First-principles data

| Formula | Space group | Case | Theory | Remark | Result |
|---|---|---|---|---|---|
| Sc5SnTe5(100) surface | C2/m | 12.2 Å thin film | SOGGA | - | density of states within about 0.2 eV of the Fermi level 0.397 states/eV per atom |
| Zr6Ru5Pd(001) surface | Immm | 6.9 Å thin film | PBEsol | - | density of states within about 0.2 eV of the Fermi level 0.773 states/eV per atom |
| Ca2Ag(110) surface | Pnma | 3.5 Å thin film | r2SCAN | doubtful | density of states within about 0.2 eV of the Fermi level 0.762 states/eV per atom |
| GdRuSi | P4/nmm | - | v2-sregTM | - | density of states within about 0.2 eV of the Fermi level 0.695 states/eV per atom; spin polarisation near the Fermi level -20.05 %; largest spin moment on one atom 6.933 μB |
| Sc4InSnC2 | P-6m2 | (11-20) surface, 8.3 Å film | r2SCAN+SOC | - | density of states within about 0.2 eV of the Fermi level 0.422 states/eV per atom |
| La4GeSb | P21/m | (100) surface, 12.2 Å film | HSEsol | - | density of states within about 0.2 eV of the Fermi level 0.613 states/eV per atom |
| Ru2Co2NiSi10 | - | slab model of the (110) surface, approximately 9 Å thick, indexed in the ordered unit cell, with Ir on the outermost Co sites | vdW-DF | - | density of states within about 0.2 eV of the Fermi level 0.336 states/eV per atom |
| Zr3Cu4Al2 | C2/m | (110) surface, 7.6 Å film | r2SCAN | - | density of states within about 0.2 eV of the Fermi level 0.953 states/eV per atom |